Crystal, Space group, System, Method, Mean atomic volume [Å³/atom]
Ti4IrCu3, P4mm, -, DFT-LDA, 13.7
AgCa2LiBr6, "R3, no. 146", -, PET-OMat-S (machine-learned potential), 29.7
GaZnCuIr, "I-4m2, no. 119", -, optPBE-vdW, 13.9
Li4K2PSb, "Pmm2, no. 25", -, HSE, 24.6
AlPt2Ni2, "C2/m, no. 12", -, GGA-PBEsol, 12.9
ZnYPO, "R-3m, no. 166", -, GGA-PBEsol, 16.0
MoWO6, "R3m, no. 160", uniaxial strain ε = -1% along [0001], ωB97X, 14.2
ZrTe2, P21/m, -, r²SCAN, 29.8
Hf2ZrIr6Pt3, C2/m, +1.5% biaxial strain in the (001) plane, MS-B86bl, 15.6
Sn2Si5C, "Cmm2, no. 35", -, LAK, 21.0
InSc2N3, "I4/mmm, no. 139", -, DFT-LDA, 11.4
Pb5Sn3O12, "P1, no. 1", under biaxial strain of +1% in the (001) plane, GGA-PBEsol, 14.9